DFT results

| formula | symmetry | theory | result |
|---|---|---|---|
| CaMnSbO6 | P-31c | r²SCAN+U | root-mean-square displacement of Ca along one axis at 0 K 0.050 Å; root-mean-square displacement of Mn along one axis at 0 K 0.040 Å; root-mean-square displacement of Sb along one axis at 0 K 0.034 Å; root-mean-square displacement of O along one axis at 0 K 0.058 Å |
| BaCaP4O12 | P21/c | DFT-r2SCAN | root-mean-square displacement of Ba along one axis at 0 K 0.039 Å; root-mean-square displacement of Ca along one axis at 0 K 0.048 Å; root-mean-square displacement of P along one axis at 0 K 0.043 Å; root-mean-square displacement of O along one axis at 0 K 0.063 Å |
| Hg2OI | #15 | r²SCAN+rVV10 | root-mean-square displacement of Hg along one axis at 0 K 0.042 Å; root-mean-square displacement of O along one axis at 0 K 0.060 Å; root-mean-square displacement of I along one axis at 0 K 0.050 Å |
| RbCr3S3 | #176 | DFT-r2SCAN | root-mean-square displacement of Rb along one axis at 0 K 0.057 Å; root-mean-square displacement of Cr along one axis at 0 K 0.046 Å; root-mean-square displacement of S along one axis at 0 K 0.053 Å |
| rhombohedral ErOF | - | DFT-r2SCAN | root-mean-square displacement of Er along one axis at 0 K 0.029 Å; root-mean-square displacement of O along one axis at 0 K 0.052 Å; root-mean-square displacement of F along one axis at 0 K 0.058 Å |
| ZrAuIn | #216 | DFT-r2SCAN | root-mean-square displacement of Zr along one axis at 0 K 0.035 Å; root-mean-square displacement of Au along one axis at 0 K 0.030 Å; root-mean-square displacement of In along one axis at 0 K 0.036 Å |
| AlSiP | #156 | DFT-r2SCAN | root-mean-square displacement of Al along one axis at 0 K 0.051 Å; root-mean-square displacement of Si along one axis at 0 K 0.049 Å; root-mean-square displacement of P along one axis at 0 K 0.048 Å |
| RbIn3Cr2O8(OH)6 | R-3m | DFT-r2SCAN | root-mean-square displacement of Rb along one axis at 0 K 0.051 Å; root-mean-square displacement of In along one axis at 0 K 0.037 Å; root-mean-square displacement of Cr along one axis at 0 K 0.043 Å; root-mean-square displacement of O along one axis at 0 K 0.066 Å; root-mean-square displacement of H along one axis at 0 K 0.141 Å |
| MnZrO3 | R3c | r²SCAN+U | root-mean-square displacement of Mn along one axis at 0 K 0.044 Å; root-mean-square displacement of Zr along one axis at 0 K 0.033 Å; root-mean-square displacement of O along one axis at 0 K 0.056 Å |
| AuRhS2 | C2/c | DFT-r2SCAN | root-mean-square displacement of Au along one axis at 0 K 0.038 Å; root-mean-square displacement of Rh along one axis at 0 K 0.032 Å; root-mean-square displacement of S along one axis at 0 K 0.044 Å |
| Sm3MnAlS7 | P63 | DFT-r2SCAN | root-mean-square displacement of Sm along one axis at 0 K 0.037 Å; root-mean-square displacement of Mn along one axis at 0 K 0.049 Å; root-mean-square displacement of Al along one axis at 0 K 0.050 Å; root-mean-square displacement of S along one axis at 0 K 0.051 Å |
| gamma′-Fe3PtN | - | DFT-r2SCAN | root-mean-square displacement of Fe along one axis at 0 K 0.045 Å; root-mean-square displacement of Pt along one axis at 0 K 0.033 Å; root-mean-square displacement of N along one axis at 0 K 0.054 Å |